Simulation summary

* titanium(III) oxyfluoride [P2₁/c]: r2SCAN+D4 formation energy -3.41 eV per atom
* NbOCl2 [C2/m]: r2SCAN+rVV10 formation energy -2.12 eV per atom; vs measured: NbOCl2 (C2): formation enthalpy -774 kJ/mol, or -2.005 eV/atom (298 K)
* wurtz-kesterite CZSiS: DFT (r2SCAN) formation energy -0.68 eV per atom
* ThIF3 [Pnma]: r2SCAN+rVV10 formation energy -3.67 eV per atom
* CsDyS₂O₈ [P3̄m1]: DFT (r2SCAN) formation energy -2.27 eV per atom
* gold titanium telluride (Au₄TiTe₄) [P4̄3m]: r2SCAN+rVV10 formation energy -0.18 eV per atom
* NbAu2 [P6/mmm]: DFT (r2SCAN) formation energy -0.17 eV per atom
* barium silver sulfide (BaAg₄S₃) [P1]: r2SCAN+rVV10 formation energy -0.66 eV per atom
* InSnF3 [P-3]: optB86b-vdW formation energy -2.06 eV per atom
* Zr2Pt2GaSb [I-42d]: DFT (r2SCAN) formation energy -1.14 eV per atom
* actinium platinum germanide (AcPt₂Ge) [Cmcm]: DFT-LDA formation energy -0.98 eV per atom
* Co-Cu-Zn-Ga compound CoCuZnGa₂ [P3m1]: DFT (r2SCAN) formation energy -0.12 eV per atom
* RbPaO3 [Fd-3m]: r2SCAN+rVV10 formation energy -3.33 eV per atom
* actinium aluminum silicide (AcAlSi) [P6̄m2]: DFT (PBEsol) formation energy -0.60 eV per atom
* yttrium titanium aluminum silicide (Y₂Ti₅AlSi₂) [I4/mmm]: DFT (r2SCAN) formation energy -0.54 eV per atom
* Th-Ni compound Th₂Ni [I4/mcm]: DFT (PBE) formation energy -0.27 eV per atom
* LaNiGa2 [Cmcm]: DFT (r2SCAN) formation energy -0.66 eV per atom
* niobium cobalt boride (NbCo₂B) [Cmcm]: DFT (r2SCAN) formation energy -0.38 eV per atom
* thorium antimonide (Th₂Sb) [I4/mmm]: DFT (PBE) formation energy -0.63 eV per atom
* TiMoRu2As2 [P21/m]: DFT (r2SCAN) formation energy -0.49 eV per atom
* Hf-Ni-Pb compound HfNiPb [F4̄3m]: r2SCAN+rVV10 formation energy -0.41 eV per atom
* rubidium metazirconate [Pnma]: DFT (r2SCAN) formation energy -2.67 eV per atom
* La-Ru-Cu-Zn compound La₃Ru₂Cu₂Zn₄ [Immm]: DFT (r2SCAN) formation energy -0.26 eV per atom
* lanthanum nickel silicide (LaNiSi) [Pnma], spin-unpolarized: DFT (r2SCAN) formation energy -0.67 eV per atom
* hafnium aluminum hydride (Hf₄Al₁₂H) [Cmmm], spin-unpolarized: DFT (r2SCAN) formation energy -0.35 eV per atom
* cesium sodium palladium arsenide (CsNaPd₄As₄) [Amm2]: DFT (r2SCAN) formation energy -0.51 eV per atom
* Sr₃SbBO₃ [P6₃/mmc]: DFT (r2SCAN) formation energy -2.59 eV per atom
* YSnSbO6 [Pna21]: DFT (r2SCAN) formation energy -2.37 eV per atom
* B2 YIn [Pm-3m]: DFT (PBE) formation energy -0.51 eV per atom
* cesium lithium lead chloride (CsLi₄Pb₂Cl₁₃) [P1]: r2SCAN+rVV10 formation energy -1.55 eV per atom
* platinum tin phosphide (Pt₆Sn₂P) [P6̄2m]: DFT (r2SCAN) formation energy -0.30 eV per atom
* bismuth manganese oxide (Bi₂MnO₆) [P4₂/mnm]: r2SCAN+U formation energy -1.30 eV per atom